Within PBE+D3(BJ), InGaSe2 (space group R3m) is found to have a hole conductivity effective mass (directional harmonic mean) of 0.125 m₀, a G_VRH of 17.37 GPa, a polycrystalline Young's modulus (Hill) of 43.30 GPa, an elastic stiffness c11 of 75.39 GPa and an elastic stiffness c12 of 21.49 GPa.

AlTaCl8 (space group P2) was studied in LDA, where its V/N equals 25 Å3/atom.

Within PET-OMat-S (machine-learned potential), ordered Cd1.5Zn1.5P2 (space group P-43m) is found to have a G_VRH of 17.01 GPa, a polycrystalline Young's modulus (Hill) of 46.31 GPa, an elastic stiffness c11 of 90.55 GPa, an elastic stiffness c12 of 38.24 GPa and an elastic stiffness c44 of 12.66 GPa.

Within PBE+D3(BJ), HfPtS2Se2 (space group Pm) is found to have a unit-cell parameter a of 5.793 Å, a lattice parameter b of 3.649 Å, a length of lattice vector c of 5.946 Å, a ρ of 7.869 g/cm3, a ⟨dNN⟩ of 2.479 Å and an interaxial angle β in the conventional cell of 90.79 degrees.

Within HSE06@PBE, MgZnF4 (space group Cmmm) (+4.5% shear strain between [010] and [001]) is found to have a calculated minimum direct band gap of 7.359 eV.

Within PBEsol, orthorhombic nickel monosilicide (space group Pnma) (+0.8% biaxial strain in the (001) plane) (remark: doubtful: the k-mesh, or the interpolation on it, may be too coarse) is found to have a mean density of states in a window of roughly ±0.2 eV centred on EF of 0.260 states/eV per atom.

beta-copper(II) pyrophosphate (space group C2/m) (at 12 GPa) was studied in PBEsol, where its longest O–neighbour distance in the first coordination sphere equals 1.558 Å and its relative volume change equals -9.982 %.

ordered Sc0.75In0.25N (space group Pm-3m) (-1.6% biaxial strain in the (001) plane) was studied in WC (remark: doubtful: the gap is so narrow that the bands may be inverted), where its hole conductivity effective mass (directional harmonic mean) equals 0.517 m₀.

Within r2SCAN, Zn3Se2Te (space group P63mc) is found to have a calculated minimum direct band gap of 1.071 eV.

scandium tantalate (ScTaO4) (space group Cmmm) was studied in MACE-MPA-0+D3(BJ) (machine-learned potential), where its lowest optical phonon frequency at Γ (imaginary shown as negative) equals 46.55 cm⁻¹.

Fe2CoMn (space group R3m) (-1% biaxial strain in the (0001) plane) was studied in PBE (remark: doubtful), where its magnetic moment equals 0.9 Bohr magnetons per atom.

Within r²SCAN+rVV10, diboron trisulfide (B2S3) (space group R-3c) is found to have a unit-cell parameter a of 5.435 Å, a length of lattice vector c of 20.90 Å, a ρ of 2.196 g/cm3 and a ⟨dNN⟩ of 1.818 Å. When B2S3 (amorphous) is measured, the density is 1.55 g/cm³ (298 K).

SmAlGe (space group I4_1md) was studied in PBE, where its V/N equals 23 Å3/atom.

NaLiSn4As4 (space group P2/m) was studied in PBE, where its mean density of states in a window of roughly ±0.2 eV centred on EF equals 0.327 states/eV per atom.

HfSi5N8 (space group I-4) was studied in LDA, where its calculated minimum direct band gap equals 3.402 eV.

Within PBEsol, Sn3Ge4Si5 (space group P3m1) (-1.5% biaxial strain in the (0001) plane) is found to have a unit-cell parameter a of 4.014 Å, a length of lattice vector c of 20.36 Å, a ρ of 4.600 g/cm3, a ⟨dNN⟩ of 2.449 Å, a minimum first-shell distance around Si of 2.367 Å and a longest Si–neighbour distance in the first coordination sphere of 2.517 Å.

TiPtSe4 (space group P2/m) was studied in rVV10, where its calculated electronic band gap equals 0.0 eV.

CaHfAu2Sn4 (space group P4/mmm) was studied in PET-OMAD-S (machine-learned potential) (remark: without LO-TO splitting), where its highest-frequency Γ mode without LO–TO splitting equals 215 cm⁻¹.

Within PBEsol, ordered Cd0.5Zn0.5Te (space group R3m) is found to have a V/N of 31 Å3/atom.

ordered In0.5Ga0.5N (space group Cm) (+1.5% uniaxial strain along [100]) was studied in PET-OMat-S (machine-learned potential), where its strain energy equals 1.902 meV atom⁻¹ and its uniaxial tensile stress (negative in compression) equals 2.875 GPa.

24R-SiC (space group R3m) (+2.4% biaxial strain in the (0001) plane) was studied in LDA, where its εzz (z normal to the (0001) plane) equals -0.484 %.

Within PET-OMAD-S (machine-learned potential), AlBAs2 (space group C2/m) (remark: doubtful: it includes the strain energy of another functional's geometry) is found to have a formation energy of 0.0 eV per atom.

Within PBE, NbV (space group Cmmm) (+2.4% biaxial strain in the (010) plane) is found to have a V/N of 16 Å3/atom.

Within SevenNet-l3i5 (machine-learned potential), rutile-type nickel(II) fluoride is found to have a bulk elastic modulus of 118 GPa. As measured, it has a bulk modulus of 119.75 GPa (298 K, isothermal).